## Ti(NMe2)4 adsorbed on bare Mo(110), coverage 0.89 per nm², intact
rev-vdW-DF2 results
remark: the same calculation in r2SCAN+rVV10 missed its lab check
E$_{ads}$ (negative for stable adsorption): -3.11 eV

## 4H-SiC in P63mc, O on C's site next to interstitial O, 4H polytype, charge 0, C1 but nearly Cs symmetry, local vibrational mode: the 2nd highest of 3, an asymmetric Si-O-Si stretch
PBEsol at r2SCAN's lattice results
harmonic frequency: 1093 cm-1

## InGaZnO$_{4}$ in a low-density amorphous state at 5.53 g/cm³, Zn atom (bonded to 4 O; 3.60 Å from the defect) at an O vacancy holding two H (charge 0; as two H on metals; the missing O was bonded to 2 In and 1 Zn; nearest metals In at 2.0 Å, Zn at 2.1 Å, In at 2.1 Å, Zn at 3.6 Å and Zn at 3.6 Å)
r²SCAN results
remark: such values missed their lab check; a learned potential made the glass
⁶⁷Zn NQCC (C_Q): -20.5 MHz
EFG asymmetry parameter η: 0.47

## Cl_O in amorphous In-Ga-Zn-O (In:Ga:Zn = 1:3:6), at an O site originally bonded to In at 2.12 Å, Zn at 2.15 Å, In at 2.29 Å, In at 2.41 Å, Fermi level at the conduction band minimum, against ½Cl2 and ½O2
DD-PBE0 results
remark: a learned potential made the glass; not checked against measurements; one site in one model
formation energy at charge -1: -0.06 eV

## orthorhombic nickel monosilicide in #62, Zn interstitial migration, axes b < a < c
PBEsol on r2SCAN geometries results
remark: not checked against measurements
diffusion barrier along [010]: 1.38 eV
in-plane migration barrier, (100) plane: 1.68 eV
migration energy for three-dimensional diffusion: 1.70 eV
formation energy of the highest transition state for Zn migration, referenced to bulk Zn: 3.71 eV

## RhGa3 in P42/mnm, r2SCAN structure
HSE06 results
⟨v$_{F}$⟩: 4.92 ×10⁵ m/s

## bixbyite indium sesquioxide, P dopant on an O site (P$_{\mathrm{O}}$), charge +5, P relaxed off the site, like an interstitial beside a vacancy
r²SCAN results
remark: rough, as an atom is too loosely held to be harmonic
P self-force constant along the softest principal axis: 36.4 eV/Å²
middle eigenvalue of the on-site force-constant matrix of P: 38.2 eV/Å²
maximum principal value of the onsite force-constant tensor Φ$_{ii}$ of the phosphorus atom: 41.2 eV/Å²

## anatase titania, Y-H pair (Y$_{\mathrm{Ti}}$–H$_{\mathrm{i}}$), charge 0, atom: O with 2 Ti at 1.91 to 1.92 Å and 1 Y at 2.24 Å, 2.2 Å from the defect
PBEsol ΔSCF on r2SCAN geometries results
remark: such values missed their lab check
O 1s core-level binding energy shift from the defect-free crystal: -0.24 eV

## organosilicate glass (SiCOH) with CH2 as a quarter of its bridges (modelled as Si32C16O48H32), reaction Si-C + H2 → Si-H + H-C of one molecule with one Si-C bond, at one 1.88 Å bond picked as typical, with the attacked Si bonded to 2 O and 2 C, and the leaving C to 2 H and 2 Si at angles of 107°, 108° and 118° to the bond
r2SCAN+rVV10 results
remark: barely checked against measurements; the glass is a bond-switching model; other bonds change too; probably about 0.2 eV too low, to judge by coupled cluster on molecules
TS energy (relative to the isolated molecule and bare glass): 2.92 eV
activation energy relative to the molecule's lowest-energy state next to the bond: 3.03 eV

## single Ta atom adsorbed on Ru(0001), unreacted with the surface
RPBE results
remark: the same calculation in r2SCAN+rVV10 missed its lab check
single-atom adsorption strength relative to the gas-phase atom (higher = more strongly bound): 7.21 eV

## rhombohedral As$_{2}$Cu$_{4}$K in #166, r2SCAN structure
r2SCAN + SOC results
(ρ₀λ)_a, constant mean free path: 14.1 ×10⁻¹⁶ Ω m²
product of bulk resistivity and electron mean free path for current along c, with constant mean free path: 1560 ×10⁻¹⁶ Ω m²
resistivity × mean free path (constant MFP, based on direction-averaged conductivity): 21.1 ×10⁻¹⁶ Ω m²

## 3C-SiC (F-43m) at a substitutional As doping level of 4.5×10²⁰/cm³ (0.926% of Si sites), periodic array of neutral dopants, at the undoped r2SCAN lattice, no spin-orbit coupling
r²SCAN results
remark: not checked against measurements
E$_{F}$ − E$_{CBM}$ of the pure host at equal electron concentration with a homogeneous compensating background charge: 0.305 eV

## Ga$_{2}$O$_{3}$ in the amorphous phase, Ga atom (bonded to 6 O; to 5 O without the defect; 3.87 Å from the defect) at an O vacancy holding one H (charge +1; as H on metal; the missing O was bonded to 3 Ga; nearest metals Ga at 1.7 Å, Ga at 2.0 Å, Ga at 2.0 Å, Ga at 2.9 Å and Ga at 3.1 Å)
r²SCAN results
remark: not checked against measurements; a learned potential made the glass; without the cell's charged background, about 0.2 eV higher per unit of positive charge; with the core hole its sign may differ
Ga 1s XPS binding energy shift (initial-state approximation) referenced to the mean of all Ga sites in the defect-free film: -0.05 eV
initial-state gallium 1s core-electron binding energy minus that of the same atom without the defect: 0.15 eV

## amorphous SiO2 with 4.1 OH per nm², reaction O-H* + Hf(NMe2)4 → O-Hf(NMe2)3* + HNMe2 (Hf(NMe2)4 = tetrakis(dimethylamido)hafnium) at a full inhibitor layer of dichlorodimethylsilane (bound by SiMe2Cl2 + H* → SiC2H6Cl* + HCl; 2.8 per nm²), less one molecule per cell,, 1.45 nm² cell
ωB97M-V//r2SCAN+rVV10 results
remark: not checked against measurements; from a constrained structure, not a true saddle; one patch of a glass that a learned potential made; the slab has a lower form
ΔE$_{TS}$ (vs. separated reactants): -0.82 eV
activation barrier from the adsorbed state: 0.09 eV

## wurtzite GaN in P63mc, Si on Ga's site next to interstitial H, charge 0
r²SCAN results
remark: such values missed their lab check, which had only other elements
initial-state Ga 2p core-level binding-energy shift relative to the perfect crystal, averaged over 2 atoms 2.3 Å from the defect center: -0.06 eV
initial-state Ga 2p core-level binding-energy shift relative to the perfect crystal, averaged over 2 atoms 2.7 Å from the defect center: 0.16 eV
initial-state Ga 2p core-level binding-energy shift relative to the perfect crystal, averaged over 2 atoms 3.4 Å from the defect center: 0.06 eV
initial-state Ga 2p BE shift vs. pristine bulk (one atom, 3.5 Å from defect center): 0.00 eV
initial-state Ga 2p core-level binding-energy shift relative to the perfect crystal, averaged over 3 atoms 4.0 Å from the defect center: 0.12 eV

## fully strained (unrelaxed in-plane) epitaxial Cu layer on Pd(111)
rev-vdW-DF2 results
remark: the same calculation in r2SCAN+rVV10 missed its lab check on wetting
layer 1 addition energy per atom, relative to the equilibrium bulk metal (negative: wets): -0.06 eV
film growth energy per atom for monolayer 2, referenced to the relaxed bulk metal: 0.04 eV
film growth energy per atom for monolayer 3, referenced to the relaxed bulk metal: 0.11 eV
Δγ = (E$_{ML}$/sub − E$_{sub}$ − N E$_{bulk}$)/A: -0.14 J/m²
first-layer binding energy per atom with respect to isolated gas-phase atoms (positive if bound): 3.66 eV
energy per film atom to move the first monolayer from on top of the substrate to just below its top layer: -0.19 eV

## hexagonal CaPt$_{2}$ in #194, r2SCAN structure
HSE06 results
G/A (ballistic) across (0001): 0.261 ×10¹⁵ S/m²
G/A (ballistic) across (10$\bar{1}$0): 0.328 ×10¹⁵ S/m²
G/A (ballistic) across (11$\bar{2}$0): 0.336 ×10¹⁵ S/m²
G/A (ballistic) across (10$\bar{1}$1): 0.320 ×10¹⁵ S/m²

## SrPdTl2 in Cmcm, r2SCAN structure, axes a < c < b
r2SCAN + SOC results
G/A (ballistic) across (001): 0.336 ×10¹⁵ S/m²
G/A (ballistic) across (100): 0.485 ×10¹⁵ S/m²
G/A (ballistic) across (010): 0.297 ×10¹⁵ S/m²
G/A (ballistic) across (110): 0.462 ×10¹⁵ S/m²
G/A (ballistic) across (101): 0.455 ×10¹⁵ S/m²
G/A (ballistic) across (011): 0.350 ×10¹⁵ S/m²

## pair of neutral Sr and Y atoms in vacuum, lowest electronic state found, positive if the Y end is positive
scalar-relativistic r2SCAN results
dipole at 1.3 Å internuclear separation: -0.09 D
dipole at 1.4 Å internuclear separation: -0.17 D
dipole at 1.5 Å internuclear separation: -0.30 D
dipole at 1.6 Å internuclear separation: -0.51 D
dipole at 1.8 Å internuclear separation: -0.95 D
dipole at 2 Å internuclear separation: -1.34 D

## Al(CH$_{3}$CH(CH$_{2}$)CH$_{3}$)2Cl/RuAl(100) (Al-terminated)
rev-vdW-DF2 results
adsorption zero-point energy difference, adsorbed minus free state: -0.03 eV
q$_{Bader}$(ads): -0.50 e
ΔΦ upon adsorption (1 adsorbate per 1.61 nm²): 0.02 eV
highest harmonic vibrational frequency of the adsorbate: 3025 cm-1

## hexagonal aluminium nitride in #186, Fe substituting for Al at an a-type threading edge dislocation (TED), Burgers vector 1/3⟨11-20⟩, line along [0001], glide plane (1-100), core structure: 4 ring, one defect per 10.0 Å of line
HSE06 on r2SCAN geometries results
remark: the same calculation in r2SCAN missed its lab check in Si; the clean core has a lower form, which was corrected for; the core shifts or is rebuilt, so it depends on the defects' spacing
dislocation binding energy for a Fermi level 0.5 eV above the valence band maximum, positive if attractive: 1.18 eV
dislocation binding energy for a Fermi level 3.72 eV above the valence band maximum, positive if attractive: 1.66 eV

## gas-phase ligand-exchange reaction BCl$_{3}$ + Al(C$_{2}$H$_{5}$)$_{3}$ → BCl$_{2}$CH$_{2}$CH$_{3}$ + Al(C$_{2}$H$_{5}$)$_{2}$Cl
transition-state theory with Eckart tunneling on ωB97M-V//ωB97X-D3(BJ) results
remark: not checked against measurements; overstated, as the saddle lies below the reactants
base-10 logarithm of the limiting high-pressure rate constant k$_{∞}$ in cm³ molecule⁻¹ s⁻¹ at 100 °C: -15.4
base-10 logarithm of the limiting high-pressure rate constant k$_{∞}$ in cm³ molecule⁻¹ s⁻¹ at 200 °C: -15.3
base-10 logarithm of the limiting high-pressure rate constant k$_{∞}$ in cm³ molecule⁻¹ s⁻¹ at 300 °C: -15.2
base-10 logarithm of the limiting high-pressure rate constant k$_{∞}$ in cm³ molecule⁻¹ s⁻¹ at 400 °C: -15.2

## a-In–Ga–Zn–O with cation ratio In:Ga:Zn = 2:1:2, O atom (of a hydroxyl; neighbours Ga at 2.02 Å (which has 5 O), Ga at 2.02 Å (5 O), Zn at 2.29 Å (5 O); H at 0.971 Å; 0.97 Å from the defect) at interstitial H (charge -1; as a hydroxyl; nearest metals Ga at 2.5 Å, Ga at 2.6 Å, Zn at 2.7 Å, Zn at 2.7 Å and Zn at 3.0 Å)
r2SCAN ΔSCF results
remark: a learned potential made the glass; it may ionize in a larger cell; metals trap two of the electrons, and in HSE06 such forms are almost never as stable as charge +1; includes a lasting rearrangement of the glass; without the cell's charged background, about 0.2 eV higher per unit of positive charge
XPS chemical shift ΔE$_{b}$ of the O 1s level relative to its mean in the defect-free film: 1.37 eV

## monoclinic HfO$_{2}$(010) slab contacted on both sides by TiN(001), O atom (bonded to 2 Hf at 1.96 to 2.00 Å and 1 Ti at 2.05 Å; 2.9 Å from the defect's centre; 2.0 Å into the monoclinic HfO2(010) from the electrode's outer plane) at O on N's site (in the electrode's outer plane) in a stack
PBEsol ΔSCF on r2SCAN geometries results
remark: atoms' shifts narrowly missed their lab check; one small model of the interface; the stack has a lower, rebuilt form; the shift's zero is unsure by a few tenths of an eV
O 1s core-level shift relative to the mean binding energy 3 to 5.5 Å from the metal in defect-free monoclinic HfO$_{2}$(010): -0.21 eV
initial-state O 1s binding-energy shift with respect to the mean peak position 3–5.5 Å from the metal in monoclinic HfO$_{2}$(010) without the defect: -0.09 eV
O 1s ΔBE, final-state part (ref. mean line 3–5.5 Å from the metal in defect-free m-HfO$_{2}$(010)): -0.12 eV

## gaseous PMe2(SMe)⁺, doublet, cation of: (methanethiolato)dimethylphosphine
ωB97X-D3(BJ) results
r(P-C) (center to ligand): 1.802 Å
r(P-S): 2.017 Å
θ_C-P-C: 112 degrees
min ∠C-P-S: 107 degrees
maximum bond angle θ(C-P-S): 114 degrees

## wurtzite GaN with Be on 16.7% of the cation sites and Si on 16.7% of the cation sites, stress-free, one quasi-random Ga32Be8Si8N48 cell
LDA results
remark: not checked against measurements
k$_{t}$^2: 1.3 %

## the reaction Co(tmeda)* → Co(CH3N(CH2)CH2CH2N(CH3)CH3)* + H* on Si-terminated CoSi2(111), tmeda: tetramethylethylenediamine
optB88-vdW//rev-vdW-DF2 results
remark: this method puts whole depositions too far uphill
ΔE of reaction with adsorbates at infinite separation: 0.20 eV

## gaseous SiMe(OMe)2, name: dimethoxo(methyl)silicon
binary-encounter-Bethe (BEB) theory on Hartree-Fock orbitals with an ωB97M-V threshold results
remark: not checked against measurements
ionization rate constant K$_{iz}$ for Maxwellian electrons at T$_{e}$ = 2 eV: 5.1e-16 m³/s
ionization rate constant K$_{iz}$ for Maxwellian electrons at T$_{e}$ = 3 eV: 3e-15 m³/s
ionization rate constant K$_{iz}$ for Maxwellian electrons at T$_{e}$ = 5 eV: 1.7e-14 m³/s
ionization rate constant K$_{iz}$ for Maxwellian electrons at T$_{e}$ = 10 eV: 9.1e-14 m³/s

## rutile TiO2 with 1 Al for Ti and 1 Ta for Ti in 8 formula units, lowest arrangement found, (110) film at +2% biaxial strain, space group P1, the ideal rutile cell's axes a ≤ b, single domain at 0 K and fixed strain
PBEsol results
remark: the same calculation in r2SCAN+rVV10 missed its lab check; for one orientation of the dopants; seems to include a switch that may be irreversible; the cell is polar, so this may be a frozen ferroelectric's response; r2SCAN+rVV10 missed a lab check of how strain shifts anatase's soft mode; undoped rutile TiO2 comes out much too soft
out-of-plane induced polarization at 1 MV/cm (softer sense): 22.14 μC/cm²
energy density ∫E dP on charging to 1 MV/cm in the softer of the two out-of-plane directions: 4.44 J/cm³

## gaseous Fe(O2CH)2, name: bis(formato)iron
ωB97M-V//ωB97X-D3(BJ) results
spin multiplicity of the ground state: 5

## Li2Ca2Ta3O10 in I4/mmm, r2SCAN structure
HSE06 results
(ρ₀λ)_a, constant mean free path: 30.8 ×10⁻¹⁶ Ω m²
product of bulk resistivity and electron mean free path for current along c, with constant mean free path: 25500 ×10⁻¹⁶ Ω m²
resistivity × mean free path (constant MFP, based on direction-averaged conductivity): 46.2 ×10⁻¹⁶ Ω m²

## one Na atom on free-standing graphene with a single C vacancy under 2% biaxial tensile strain
RPBE on r2SCAN+rVV10 geometries results
remark: the same calculation in r2SCAN+rVV10 missed its lab check; the saddle is unconfirmed
E$_{TS}$ (through-sheet penetration, free atom = 0): 3.28 eV